Simulation summary

With HSE06 hybrid DFT, we obtain for PuSmN2Br in #11 (remark: 4f levels left out) a calculated Eg^dir of 1.81 eV.

With r2SCAN meta-GGA, we obtain for Ta6PtSb in Pm-3 an ε1 at 633 nm of 0.68 and an Im(ε) at 633 nm of 39.

With r2SCAN meta-GGA, we obtain for ScMgPtAg in F-43m a bulk elastic modulus of 110 GPa.

With r2SCAN meta-GGA, we obtain for Fe2SeS3 in #6 a m* of holes at 20° from the a-axis of 0.58 mₑ, a mh* (20° from c*) of 1.4 mₑ and a hole effective mass along [010] of 1.8 mₑ.

With r2SCAN+rVV10, we obtain for CdNa4P2 in #166 an average Bader volume per Na atom of 11.1 Å³, an average Bader volume per Cd atom of 39.2 Å³ and an average Bader volume per P atom of 48.9 Å³.

With r2SCAN meta-GGA, we obtain for Zn2Cu3Ni4 in #12 an ε2 at 0.5 eV excluding the intraband (Drude) term of 57, an ε2 at 0.75 eV excluding the intraband (Drude) term of 47, an ε2 at 1 eV excluding the intraband (Drude) term of 38, an ε2 at 1.25 eV excluding the intraband (Drude) term of 30, an ε2 at 1.5 eV excluding the intraband (Drude) term of 24 and an ε2 at 2 eV excluding the intraband (Drude) term of 17.

With r2SCAN shifted to the HSE06 gap, we obtain for Sr3BaGe2 in #26 a calculated absorption onset relative to the band gap of 0.05 eV, an optical absorption edge at 10 μm⁻¹ (direct transitions only) of 1.47 eV, an α at 589 nm (direct transitions only) of 55 per μm and an ideal solar cell efficiency for a 0.5 μm thick absorber with direct absorption only of 14.9 %.

With r2SCAN+U+rVV10, we obtain for TiInCs2Br6 in #12 a minimum Ti–Br interatomic distance of 2.59 Å, a minimum In–Br interatomic distance of 3.11 Å and a minimum Cs–Br interatomic distance of 3.70 Å.

With r2SCAN+rVV10 shifted to the HSE06 gap, we obtain for BiSr4SbO in #107 a n(E ⊥ c) at 589 nm of 3.34 and a c-axis refractive index at 589 nm of 3.22.

Calculations on ZnPt2Sc3 in #164 with r2SCAN meta-GGA yield an EFG tensor eigenvalue Vzz for Zn of -1.64 ×10²¹ V/m², an EFG asymmetry parameter η at the Zn site of 0.00, an absolute value of eQV_zz/h at the zinc nucleus of 4.84 MHz and a highest ν_NQR(Zn) of 1.45 MHz.

Calculations on CaLa2Ni2 in Cmmm with r2SCAN meta-GGA yield a stiffness matrix element C11 of 52.0 GPa, a stiffness matrix element C12 of 32.0 GPa, a stiffness matrix element C13 of 37.8 GPa, a stiffness matrix element C22 of 43.6 GPa, a stiffness matrix element C23 of 20.1 GPa and a stiffness matrix element C33 of 72.6 GPa.

Calculations on C28H32CdN2O4P2S4 in #2 with r2SCAN with spin–orbit coupling yield a valence-band spin splitting Δv of 0.00 meV, a valence-band spin-splitting constant of 0.00 eV Å, a conduction-band spin splitting of 0.00 meV and a conduction band spin splitting parameter αc of 0.00 eV Å.